Simulation summary

Calculations on PdPtTe4 (C2/m, No. 12) with LDA yield an electronic density of states near the Fermi level (within about 0.2 eV) of 0.449 states/eV per atom.

With LDA, we obtain for NiPtSi2(010) surface (Pmn2_1, No. 31) (10.8-Å-thick slab) an electronic density of states near the Fermi level (within about 0.2 eV) of 0.332 states/eV per atom.